First-principles data

DFT-r2SCAN predicts that an In atom (bonded to 5 O; 3.85 Å from the defect) at interstitial H (charge -1; as H on metal; nearest metals Ga at 1.6 Å, Zn at 2.3 Å, Zn at 2.5 Å, In at 3.1 Å and Ga at 3.1 Å) in amorphous InGaZnO₄ generated with a cooling rate of 270 K/ps (remark: not checked against measurements; a learned potential made the glass; usually not the lowest form at this charge; without the cell's charged background, about 0.2 eV higher per unit of positive charge; with the core hole its sign may differ) has an initial-state In 1s binding-energy shift (relative to its element's mean in the defect-free film) of 0.13 eV and an initial-state In 1s binding-energy shift (relative to the same atom without the defect) of -0.12 eV.